Calculated properties

compound; symmetry; functional; mean field temperature [K]; Curie Weiss temperature [K]; magnon bandwidth [meV]; fastest magnon speed [km/s]
CaNi(SO₄)₂; C2/m; r2SCAN+U; 8.9; -9.5; 2.4; 1.8